[RPBE ΔSCF on r²SCAN+rVV10 geometries] bare Co(0001), surface Co atom (bonded to H and 9 Co, and to C of the adsorbate; level with the adsorbate-free surface's top heavy atom) beside intact adsorbed CoCp2, coverage 1.19 per nm² (remark: its lab check passed, but had no case like this; partly dissociated, with a bond stretched by over 18%; its calibration, in a metal, may not carry over; at best metastable, as a reacted form is lower; about the mean of a spin-split line): core-level Co 2p3/2 binding energy (from the Fermi level, calibrated to one measured line) = 778.17 eV